At the r2SCAN+rVV10 with HSE06 band edges level, a B substitutional on W in 2H-tungsten disulfide in No. 194 (remark: such peaks were too low in GaN; this method missed its lab check on levels) shows an emission peak if radiative (electron capture at charge 0) of 1.09 eV.
At the RPBE//r2SCAN+rVV10 level, the reaction C (second layer) + Si (top layer) → C (top layer) + Si (second layer) (direct exchange between the top two layers; the two bonded atoms swap places directly, with no adatom or vacancy to help) on Si(001)-(2×1)-Cl surface with the in-plane lattice strained −1.5% from its unstrained value (2.29 nm² cell) (remark: not checked against measurements) shows an activation barrier of 3.37 eV and a reverse barrier (from an intermediate) of 2.05 eV.
At the HSE06-D3//r2SCAN+rVV10 level, EtNH2 adsorbed on bare Ge(100), with buckled dimers (p(2×2)) (coverage 0.78 per nm², intact) (remark: the same calculation in r2SCAN+rVV10 missed its lab check) shows an adsorption energy (negative if bound) of -1.58 eV.
At the r²SCAN level, an In atom (bonded to 4 O; 3.98 Å from the defect) at an O vacancy (charge 0; the missing O was bonded to 2 Ga and 1 Zn; nearest metals Zn at 1.5 Å, Ga at 1.5 Å, Ga at 2.6 Å, In at 3.3 Å and In at 3.8 Å) in low-density amorphous structure of InGaZnO4 at 5.24 grams per cubic centimetre (remark: not checked against measurements; a learned potential made the glass; includes a lasting rearrangement of the glass; with the core hole its sign may differ) shows an initial-state In 1s binding-energy shift (relative to its element's mean in the defect-free film) of 0.23 eV and an initial-state In 1s binding-energy shift (relative to the same atom without the defect) of -0.09 eV.
At the r2SCAN on HSE06 geometries level, Zr in an interstitial position in c-silicon (charge +1, spin 3/2, about Td symmetry, nucleus: Si with 4 Si at 2.34 to 2.47 Å and 1 Zr at 2.81 Å, 2.81 Å from the atom with the most spin, mean of 6 alike) (remark: the isotropic part lacks core polarization) shows an isotropic ²⁹Si hyperfine coupling a of -2.91 MHz and an axial ²⁹Si hyperfine coupling b (A∥ = a + 2b) of -4.26 MHz.
According to rev-vdW-DF2, the reaction CH3OH* → CH3* + OH* on Mo/N-terminated β-Mo2N(001) (remark: this method missed its lab check) has an activation barrier from the adsorbed reactant of 1.29 eV and an energy of the transition state relative to the gas-phase reactant of 0.30 eV.
At the r²SCAN level, polar orthorhombic ZrO2 (space group Pca2_1) with 3.12% of the cations replaced by Al and 3.12% by Ta (stress-free, one quasi-random Zr30AlTaO64 cell) (remark: not checked against measurements) shows a mean optical permittivity of 5.01.
According to optB88-vdW//rev-vdW-DF2, SiI2CH3* → CH3* + SiI2* on Cu(111) (remark: not checked against measurements) has a reaction energy (each species adsorbed separately) of 0.23 eV.